Computed values

* CuPt2SrSi2 (10-10) [#164], t_film = 3.6 Å: r²SCAN surface formation energy 1.6 J/m²
* PtIrTi (11-20) [#194], t_film = 8.7 Å: HSE vacuum work function 4.9 eV
* CdHgTe2, Ga substituting for Hg in a sheet, 1 in 8: GGA-PBEsol (remark: doubtful) vacuum work function 4.4 eV
* Au4Ta [#139]: PET-OMAD-S (machine-learned potential) GH 33.12 GPa, Young's modulus E in the Hill approximation 93.35 GPa, C11 203.3 GPa, C12 146.1 GPa, C13 162.1 GPa, C33 196.2 GPa
* Zn3Pd2PtMg3 [#189]: r²SCAN N(E) within ~0.4 eV of EF 0.325 states/eV per atom
* V2MgCl6 [#12]: LDA (remark: not the ground state) total magnetic moment per atom 0.7 μB per atom
* CuCsF3 (101) [#127], t_film = 6.7 Å: r²SCAN total magnetic moment per atom 0.2 μB per atom
* Zn2SrCs2S4 [#12]: r²SCAN+D3(BJ)-ATM average volume per atom 28 A^3/atom
* Zn2Pd2Ca [#139]: HSE computed band-gap energy 0.0 eV
* Cu2FeGeSe4 [Fmm2], Ga substituting for Ge, 1 in 4: GGA-PBEsol unit-cell parameter a 7.793 Å, unit-cell parameter b 7.823 Å, lattice parameter c 10.99 Å, mean dopant–neighbour distance over the 4 closest atoms 2.434 Å, relative variation of the volume per atom -0.106 %
* Zn8Se4Te3S [R3m]: r²SCAN average electron effective mass 0.13 m_0
* SnPb2Se2Te [#164], Cl-for-Te substitution (Cl(Te)), 1/4 substitution: PET-OMAD-S (machine-learned potential) substitution energy E_sub -0.7 eV
* VInO4, (001)-cut slab, ~7 Å thick, outermost O replaced by S: mTASK N(E) within ~0.2 eV of EF 0.270 states/eV per atom, spin polarization near the Fermi level 78.80 %, maximum local spin moment 1.397 μ_B
* Zr3S2Se4, neutral Se vacancy (V(Se)) (site 2 of 2) in a sheet, 27 atoms/cell: r²SCAN+rVV10 computed max. energy gap near EF 1.319 eV, computed energy gap between occupied and unoccupied states 0.000 eV
* Pt2VSSe5 [#8], 2D sheet, 1L: MVS (remark: doubtful) EA 5.2 eV
* AlB2-type ScB2 [#191], vanadium-for-Sc substitution, 1/8 substitution: LDA (remark: doubtful: it includes the strain energy of another functional's geometry) substitution energy E_sub 0.2 eV
* Sn2Ge6Se7Te [#6], neutral Ge vacancy (V(Ge)) (site 3 of 6), 32 atoms/cell: HSE (remark: doubtful: the cells may differ in a second way, such as a distortion that only some of them made, so their differences needn't come from the stated change) computed max. energy gap near EF 0.302 eV, computed energy gap between occupied and unoccupied states 0.302 eV
* TiPtPdAu [I-4m2], (100) surface, 7.9 Å film: r²SCAN N(E) within ~0.2 eV of EF 0.887 states/eV per atom
* CaRuPb2O6 [P21/c], neutral Pb vacancy, 40-atom cell: GGA-PBEsol N(E) within ~0.4 eV of EF 0.366 states/eV per atom, spin polarization near the Fermi level 23.87 %, net μ_spin per cell 5.364 μ_B, maximum local spin moment 0.838 μ_B
* Ni2CoMo2Si4 (11-20) [#164], t_film = 7.5 Å: optB88-vdW vacuum work function 4.4 eV
* AlSc6N7 [#139]: WC computed energy gap between occupied and unoccupied states 0.000 eV
* SnAlZr10Sb4 [#5], neutral Zr vacancy (V(Zr)) (6-fold site), 32 atoms/cell: LDA N(E) within ~0.4 eV of EF 0.801 states/eV per atom
* TiNaCs2Br6 (110) [#225], t_film = 7.7 Å: LDA N(E) within ~0.2 eV of EF 0.732 states/eV per atom, spin polarization near the Fermi level 100 %, maximum local spin moment 0.985 μ_B
* Cd3PbS4 [#8]: PET-OMAD-S (machine-learned potential) (remark: without LO-TO splitting) top zone-centre optical mode 308 1/cm